CsMg4P3 (P4/mmm) was studied in r2SCAN+rVV10, where its ΔE_f equals -0.81 eV per atom.

ZnAl3GeN5 (P1) was studied in DFT-r2SCAN, where its ΔE_f equals -1.09 eV per atom.

Within DFT-r2SCAN, CaTe2O5 (P21/c) is found to have a ΔE_f of -1.76 eV per atom.

Within DFT-HSE06, Y7Cu16AuO32 (P1) is found to have a ΔE_f of -1.50 eV per atom.

Within HSE06+D3, SnS (Pnma) is found to have a ΔE_f of -0.54 eV per atom. When it is measured, the formation enthalpy is -100 kJ/mol (298 K).

Zn16IrP7N24 (Pm) was studied in r2SCANh, where its ΔE_f equals -0.45 eV per atom.

MnPd4I (I4/mmm) was studied in DFT-r2SCAN, where its ΔE_f equals -0.22 eV per atom.

ThTaN3 (R3m) was studied in DFT-r2SCAN, where its ΔE_f equals -1.58 eV per atom.

Within HSEsol, SbAs3O9 (P21/c) is found to have a ΔE_f of -1.23 eV per atom.

CuIn4Nb5O20 (P-1) was studied in DFT-r2SCAN, where its ΔE_f equals -2.37 eV per atom.

Within DFT-r2SCAN, ScRh3Au2 (P-3m1) is found to have a ΔE_f of -0.41 eV per atom.

Within r2SCAN+rVV10, RhCuGa2 (P4222) is found to have a ΔE_f of -0.44 eV per atom.